Within BEEF-vdW on rescaled rev-vdW-DF2 geometries, subsurface interstitial Si under the stepped Mo(321) surface (1.8 Si atoms/nm², most stable site 2.15 to 4.3 Å deep) (remark: the same calculation in rev-vdW-DF2 missed its lab check on pure metals; metastable, as a structure with a displaced host atom lies over 1 eV lower) is found to have an absorption energy (Si taken from solid Si, negative if exothermic) of 5.04 eV and an energy relative to Si on the surface of 6.53 eV.